{"compound": "a-Ti–Hf–Zr–O (13 at.% Ti, 12.3 at.% Hf, 8 at.% Zr and 66.7 at.% O)", "method": "r2SCAN+rVV10", "remark": "a learned potential made the glass; this method failed its lab check; its conductivities tend to be low", "Allen–Feldman thermal conductivity κAF at T = 600 K [W/(m K)]": 1.09}
{"compound": "TaTiNi metallic glass (atomic ratio Ta:Ti:Ni = 48:31:21)", "method": "r²SCAN", "remark": "a learned potential made the glass", "harmonic specific heat at 100 K [J g⁻¹ K⁻¹]": 0.146, "harmonic specific heat at 150 K [J g⁻¹ K⁻¹]": 0.179, "harmonic specific heat at 200 K [J g⁻¹ K⁻¹]": 0.195, "harmonic specific heat at 250 K [J g⁻¹ K⁻¹]": 0.203, "harmonic specific heat at room temperature [J g⁻¹ K⁻¹]": 0.207, "harmonic specific heat at 400 K [J g⁻¹ K⁻¹]": 0.212}
{"compound": "a-Ta–Zr–Y–Hf–O (13.9 at.% Ta, 9 at.% Zr, 7.8 at.% Y, 1.6 at.% Hf and 67.7 at.% O)", "method": "r2SCAN with HSE06's shift", "remark": "a learned potential made the glass", "calculated Tauc optical gap [eV]": 4.968, "index of refraction at 633 nm": 2.091}
{"compound": "amorphous Si55Y36Ca9 oxide", "method": "r2SCAN+rVV10", "remark": "a learned potential made the glass", "harmonic specific heat at 500 K [J g⁻¹ K⁻¹]": 0.723, "harmonic specific heat at 600 K [J g⁻¹ K⁻¹]": 0.760}
{"compound": "amorphous In38Sn35Zn27 oxide", "method": "r2SCAN+rVV10", "remark": "a learned potential made the glass; this method failed its lab check; its conductivities tend to be low", "Allen–Feldman thermal conductivity κAF at T = 100 K [W/(m K)]": 0.451, "Allen–Feldman thermal conductivity κAF at T = 150 K [W/(m K)]": 0.593, "Allen–Feldman thermal conductivity κAF at T = 200 K [W/(m K)]": 0.691, "Allen–Feldman thermal conductivity κAF at T = 250 K [W/(m K)]": 0.759, "Allen–Feldman thermal conductivity κAF at T = 400 K [W/(m K)]": 0.862, "Allen–Feldman thermal conductivity κAF at T = 500 K [W/(m K)]": 0.893}
{"compound": "a-HfO2", "system": "point defect In_Hf, site-to-site average", "method": "HSE06", "remark": "this method missed its lab check; a learned potential made the glass", "vertical transition level (-3 → -2) relative to the valence band maximum [eV]": 2.66, "Ec − E_vert(-3→-2) [eV]": 2.96}
{"compound": "MoNiNb metallic glass (atomic ratio Mo:Ni:Nb = 72:16:12)", "method": "r²SCAN", "remark": "a learned potential made the glass; some cells are partly ordered; this method failed its lab check", "κ_total(600 K) [W/(m K)]": 14.3}
{"compound": "a-Ti–Hf–La–O (17.2 at.% Ti, 10.3 at.% Hf, 6.9 at.% La and 65.5 at.% O)", "method": "r2SCAN+rVV10", "remark": "a learned potential made the glass", "optical relative permittivity ε_opt": 4.84, "total static dielectric constant": 23.7}